Calculated properties

Q: What does r2SCAN+rVV10 give for La₄Te₂SeS in P2/m?
A: The bulk modulus K is 69 GPa.

Q: What does r2SCAN+U give for Fe3OF5 in Pmn21?
A: The paramagnetic Curie–Weiss temperature is -509 K.